Simulation summary

| Formula | Symmetry | Method | Formation enthalpy [eV atom⁻¹] |
|---|---|---|---|
| Pt₃Pd₄Sn | No. 12 | PET-OMat-S (machine-learned potential) | -0.24 |